First-principles data

hexagonal Ca1 Mg6 Sc1 in P-6m2; r²SCAN; Drude plasma frequency: 4.15 eV; root-mean-square Fermi velocity: 4.96 ×10⁵ m/s; figure of merit ρ0λ: 15.1 ×10⁻¹⁶ Ω m²; minimum plasma frequency: 3.94 eV; max. plasma freq.: 4.25 eV; electrical resistivity times electron mean free path (ρ·λ) for transport along the best axis: 15.0 ×10⁻¹⁶ Ω m²
orthorhombic As1 Ca1 Sb1 Sr1 Zn1 in Cmc2₁; r2SCAN+rVV10; n-type DOS effective mass: 0.48 mₑ; effective density of states in the conduction band at 300 K: 8.3e+18 cm⁻³; energy separation to the next conduction band: 1.31 eV; mh: 0.33 mₑ; valence-band density-of-states effective mass: 0.38 mₑ; VB effective density of states at 300 K: 5.8e+18 cm⁻³
Ag3TeS3Cl in R3m; r2SCAN+rVV10; theoretical minimum direct band gap: 1.78 eV; theoretical fundamental gap including spin–orbit effects: 1.46 eV
monoclinic Br8 Cs1 H2 Re1 in C2/m; r2SCAN+rVV10; Re spin moment magnitude (with SOC): 1.36 Bohr magnetons; net spin moment with SOC: 1.95 μB per formula unit